Formula	Space group	System	Functional	Remark	Result
tetragonal FeRhAg	P4/nmm, No. 129	-	r2SCAN	not the ground state	magnetic moment 1.1 μB per atom
MAX-phase Mo2GaC	-	-1.6% [0001] uniaxial strain	LDA	-	electronic density of states near the Fermi level (within about 0.2 eV) 0.572 states/eV per atom
Ti3HfC4	Cmmm	-3% biaxial strain in the (001) plane	HSE06	-	electronic density of states near the Fermi level (within about 0.2 eV) 0.097 states/eV per atom
tetragonal Pu4LuCo3	I4/mcm, No. 140	-	BEEF-vdW	doubtful	electronic density of states near the Fermi level (within about 0.4 eV) 2.618 states/eV per atom; DOS spin polarization near E_F 78.50 %; highest spin moment of any atom 5.443 μB